Calculated properties

* LaRh₄B [P6/mmm, #191], no spin: r2SCAN mass per unit volume 9.95 g/cm^3, cohesive energy 5.88 eV atom⁻¹, density of states at the Fermi level 0.997 per eV per atom
* V₅O₆ [P-1, #2]: r²SCAN+U maximum local moment m_max 1.99 μB, net magnetization 0.00 T, energetic preference for ferromagnetism over the lowest-lying alternative ordering -200.3 meV per magnetic atom